Computed values

crystal, space group, case, functional, remark, surface energy [J/m2]
hexagonal antiperovskite Ba3SbN(21-30) slab, "P63/mmc, No. 194", -, r2SCAN+rVV10, perhaps lowered by a distortion, 0.7
VSeS, R3m, (10-11) surface, r2SCAN, -, 0.3